DFT results

When tantalum diffusing along a symmetric Σ3 (112)[1-10] tilt boundary in FCC rhodium is calculated with PBEsol (remark: the same calculation in r2SCAN missed its lab check), the vacancy-mediated migration barrier of substitutional Ta on Rh sites along [1-10], as an Ta–vacancy pair is 1.28 eV, the vacancy-mediated migration barrier of substitutional Ta on Rh sites along [11-1], as an Ta–vacancy pair is 1.41 eV, the barrier to tantalum migration by an interstitial or interstitialcy mechanism along [1-10] is 0.77 eV and the barrier to tantalum migration by an interstitial or interstitialcy mechanism along [11-1] is 0.86 eV.